Computed values

r2SCAN gives Sr₃P₃N₇ (P2/c) a K0 of 104 GPa.
r2SCAN gives CaSrGe (Pnma) a K0 of 36 GPa.
r2SCAN predicts that Th3GeO8 (I-42m) has a K0 of 171 GPa.
r²SCAN+rVV10 predicts that ScNdSb (I4/mmm) has a K0 of 72 GPa.
r²SCAN+rVV10 gives CuHf₄Si₄ (C2/m) a K0 of 164 GPa.
r2SCAN predicts that Ti₆C (P3̄1m) has a K0 of 132 GPa.
r2SCAN gives GaAs a K0 of 72 GPa. In the lab, it shows a bulk modulus of 75.4 GPa (298 K, adiabatic).
r²SCAN+rVV10 predicts that Li5AlSi2O8 (Pc) has a K0 of 89 GPa.
r2SCAN predicts that Ga₃IrY₄ (Pmm2) has a K0 of 79 GPa.
r2SCAN predicts that Al₁₆Ru₇Zr₆ (Fm3̄m) has a K0 of 158 GPa.
PBEsol predicts that Hf3Co (Cmcm) has a K0 of 120 GPa.
r2SCAN gives Ni₂Mn (Cmmm) a K0 of 176 GPa.
r²SCAN+rVV10 predicts that HgAg₂SiSe₂S₂ (C2) has a K0 of 45 GPa.
r2SCAN gives SnAlAgS₄ (P4₁22) a K0 of 79 GPa.
r2SCAN gives V₂Ti₃Cr₃Li₄O₁₆ (P1) a K0 of 138 GPa.
r2SCAN predicts that Ti3Tc2Pd (P4/mmm) has a K0 of 195 GPa.